1. SrRh2F11 (I4/mcm, No. 140): r2SCAN me* (DOS) 15 m₀, 300 K effective density of conduction-band states NC 1.4e+21 per cm³, separation between the lowest conduction band and the next one of the same spin 0.00 eV, E_CBM(opposite spin) − E_CBM 1.77 eV, hole mass 9.0 m₀, effective hole mass for density of states calculations 10 m₀
2. RbK2GaI4 (P2/m, No. 10): r2SCAN+rVV10 me* (DOS) 0.98 m₀, 300 K effective density of conduction-band states NC 2.4e+19 per cm³, E_CB2 − E_CB1 0.63 eV, hole mass 3.4 m₀, effective hole mass for density of states calculations 7.8 m₀, VB effective density of states at 300 K 5.4e+20 per cm³
3. K2VOF5 (Cm, No. 8): r2SCAN me* (DOS) 41 m₀, 300 K effective density of conduction-band states NC 6.6e+21 per cm³, E_CB2 − E_CB1 0.91 eV, effective hole mass for density of states calculations 35 m₀, VB effective density of states at 300 K 5.2e+21 per cm³, energy separation between the two highest valence bands 0.01 eV
4. C7H14CdN2O11P2 (P-1, No. 2): r2SCAN+rVV10 me* (DOS) 23 m₀, 300 K effective density of conduction-band states NC 2.7e+21 per cm³, E_CB2 − E_CB1 0.00 eV, hole mass 6.4 m₀, effective hole mass for density of states calculations 4.5 m₀, VB effective density of states at 300 K 2.4e+20 per cm³
5. ZnO (Pbca, No. 61): r2SCAN me* (DOS) 0.21 m₀, 300 K effective density of conduction-band states NC 2.5e+18 per cm³, E_CB2 − E_CB1 4.34 eV, hole mass 1.3 m₀, effective hole mass for density of states calculations 1.6 m₀, VB effective density of states at 300 K 5.1e+19 per cm³ [measured: ZnO (P63mc): hole mass 0.59 m_e (overall value)]
6. MgInGaF6 (P312, No. 149): r2SCAN me* (DOS) 1.9 m₀, 300 K effective density of conduction-band states NC 6.4e+19 per cm³, E_CB2 − E_CB1 1.36 eV, hole mass 1.7 m₀, effective hole mass for density of states calculations 2.6 m₀, VB effective density of states at 300 K 1.1e+20 per cm³
7. CsYSnTe3 (P2_1/m, No. 11): r2SCAN+rVV10 me* (DOS) 1.1 m₀, 300 K effective density of conduction-band states NC 3e+19 per cm³, E_CB2 − E_CB1 0.40 eV, hole mass 1.2 m₀, effective hole mass for density of states calculations 3.0 m₀, VB effective density of states at 300 K 1.3e+20 per cm³
8. C6H4BF3N2Se (P-1, No. 2): r2SCAN+rVV10 me* (DOS) 5.3 m₀, 300 K effective density of conduction-band states NC 3e+20 per cm³, E_CB2 − E_CB1 0.31 eV, hole mass 5.1 m₀, effective hole mass for density of states calculations 5.4 m₀, VB effective density of states at 300 K 3.1e+20 per cm³